Calculated properties

GaAl7N8 [Cm], Na on Ga's site, an ordered alloy, with the pure elements as reservoirs by hybrid DFT (HSE06) (remark: not checked against measurements) -> midgap formation energy 4.04 eV, most stable charge state with the Fermi level at midgap -2 e, charge-state +1 formation energy (E_F at the VB maximum) 5.26 eV, charge-state 0 formation energy (E_F at the VB maximum) 6.11 eV, charge-state -1 formation energy (E_F at the VB maximum) 7.43 eV, charge-state -2 formation energy (E_F at the VB maximum) 9.27 eV
antimonselite (Sb2Se3), Mo in an interstitial position, with the pure elements as reservoirs by r2SCAN+rVV10 with HSE06 band edges (remark: a lower state may be missing; not checked against measurements) -> midgap formation energy 0.79 eV, most stable charge state with the Fermi level at midgap 3 e
cubic Ga7AlAs8 (gallium aluminum arsenide) [F-43m, no. 216], substitutional Ti on the Al site, an ordered alloy, with the pure elements as reservoirs by hybrid DFT (HSE06) (remark: a hybrid suits this metal reservoir poorly; not checked against measurements) -> midgap formation energy 0.67 eV, most stable charge state with the Fermi level at midgap 0.00 e, charge-state +1 formation energy (E_F at the VB maximum) 0.33 eV, charge-state 0 formation energy (E_F at the VB maximum) 0.67 eV, charge-state -1 formation energy (E_F at the VB maximum) 1.92 eV
cubic Sc2O3 [Ia-3, no. 206], substitutional Br on the O site, with the pure elements as reservoirs by hybrid DFT (HSE06) (remark: not checked against measurements) -> midgap formation energy 5.09 eV, most stable charge state with the Fermi level at midgap 1 e, charge-state +3 formation energy (E_F at the VB maximum) 1.05 eV, charge-state +2 formation energy (E_F at the VB maximum) 1.61 eV, charge-state +1 formation energy (E_F at the VB maximum) 2.24 eV, charge-state 0 formation energy (E_F at the VB maximum) 7.24 eV
ceria (CeO2) [Fm-3m], Ag on Ce's site, with the pure elements as reservoirs by hybrid DFT (HSE06) (remark: a hybrid suits this metal reservoir poorly; not checked against measurements) -> midgap formation energy 13.56 eV, most stable charge state with the Fermi level at midgap -1 e, charge-state +4 formation energy (E_F at the VB maximum) 8.71 eV, charge-state +2 formation energy (E_F at the VB maximum) 10.75 eV, charge-state -1 formation energy (E_F at the VB maximum) 15.37 eV, charge-state -3 formation energy (E_F at the VB maximum) 19.20 eV
BiSbTe3 [P2/m], Ag on Sb's site, an ordered alloy, with the pure elements as reservoirs by rev-vdW-DF2 with HSE06 band edges (remark: an unsure finite-size correction; not checked against measurements) -> midgap formation energy 0.43 eV, most stable charge state with the Fermi level at midgap -2 e
zincblende ZnSe [F-43m, no. 216], Pt in an interstitial position, with the pure elements as reservoirs by hybrid DFT (HSE06) (remark: a lower state may be missing; a hybrid suits this metal reservoir poorly; not checked against measurements) -> midgap formation energy 2.03 eV, most stable charge state with the Fermi level at midgap 0.00 e, charge-state +2 formation energy (E_F at the VB maximum) 1.07 eV, charge-state +1 formation energy (E_F at the VB maximum) 1.47 eV, charge-state 0 formation energy (E_F at the VB maximum) 2.03 eV
α-Bi2Se3, substitutional I on the Se site, on the 6c site with 3 Bi neighbours at a mean 2.85 Å, with the pure elements as reservoirs by r2SCAN+rVV10 with HSE06 band edges (remark: not checked against measurements) -> midgap formation energy -0.04 eV, most stable charge state with the Fermi level at midgap 1 e